Calculated properties

With DFT-r2SCAN, we obtain for Zr$_{2}$N (No. 136) an electron–phonon coupling constant λ of 0.41, a partial λ of the lowest three phonon branches relative to λ$_{tot}$ of 21 %, a superconducting transition temperature of 0.52 K, an anisotropic superconducting transition temperature of 0.84 K, a McMillan T$_{c}$ of 0.62 K and a superconducting transition temperature from the Allen–Dynes formula of 0.63 K.

With DFT-PBEsol, we obtain for Fe$_{6}$CoGe (No. 123) a minority-spin electron-phonon coupling constant λ of 0.59 and a λ$_{tr}$ (minority spin) of 0.61.